Simulation summary

With r2SCAN+rVV10, we obtain for Hf(NMe2)4 adsorbed on hydroxylated monoclinic ZrO2(-111), with 4.5 bridging OH per nm² (coverage 0.75 per nm², intact) (remark: a bond of the surface opens) a shortest N(adsorbate)-Zr(surface) bond length of 2.42 Å, a shortest Hf(adsorbate)-O(surface) bond length of 2.16 Å, a shortest O-H···N hydrogen bond length, from surface H to acceptor N of 1.92 Å, a largest Δd(Hf-N) on adsorption of 0.285 Å, a largest Δd(C-N) on adsorption of 0.030 Å and a largest Δd(C-H) on adsorption of -0.012 Å.